Simulation summary

According to DFT (r2SCAN), Hf₂RhIr (Cmcm) has a resistivity times mean free path along worst axis of 59.8 ×10⁻¹⁶ Ω m².
According to DFT (r2SCAN), Ca₄Pt₃Ag (Pmm2) has a plasma frequency of 3.68 eV, a rms Fermi velocity of 6.74 ×10⁵ m/s, a resistivity times mean free path of 25.8 ×10⁻¹⁶ Ω m², a lowest plasma frequency of 2.86 eV, a highest plasma frequency of 4.32 eV and a resistivity times mean free path along best axis of 20.2 ×10⁻¹⁶ Ω m².